BaSiP2O8 [C2/m, monoclinic], uniaxial [010] strain of -3%; B3LYP; calculated electronic band gap 7.63 eV
Ca4AsSbO [I4mm], +0.8% biaxial strain in the (100) plane; PBEsol+D3; total energy per atom referenced to zero strain 1.118 meV atom⁻¹; mean in-plane stress (negative in compression) 0.945 GPa
K2BeGeTe4 [I-4, tetragonal]; PBEsol; direction-averaged hole mass mh (harmonic mean) 0.428 mₑ; second-order elastic constant C11 49.39 GPa; second-order elastic constant C12 19.18 GPa; second-order elastic constant C13 15.39 GPa; second-order elastic constant C33 20.50 GPa
Ga2NAs [P3m1, trigonal], -1% biaxial strain parallel to (0001); HISS; cell volume per atom 16.1 Å3/atom
Al3BN2Sb2 [Cm, monoclinic]; rSCAN; average DOS within approximately ±0.2 eV of the Fermi level 0.207 states/eV per atom
Na2Li2Cd2Se3S [C2]; r2SCAN; direction-averaged hole mass mh (harmonic mean) 0.641 mₑ
In2GeTe [I-42d, tetragonal]; SG4 (remark: without LO-TO splitting); highest optical phonon frequency at Γ 240 cm^-1
MoNi3 [Pmmm, orthorhombic], in the MoPt3 lattice; EAM (force field); lowest ω_opt(Γ) (< 0 if imaginary) 15.61 cm^-1